DFT results

| crystal | case | functional | remark | xenon partial charge from Bader analysis [e] | maximum atomic displacement of the glass [angstrom] | host strain energy [eV] |
|---|---|---|---|---|---|---|
| amorphous SiO2 of ordinary density, built by bond switching | one Xe atom, at one cell's bottleneck, in a ring of 7 Si and 7 O atoms, centred 2.25 Å from the nearest atom of the undisturbed glass, closest contact Xe to O 2.77 Å, at the transition state | r2SCAN+rVV10 | the glass is a bond-switching model | 0.06 | 0.66 | 1.07 |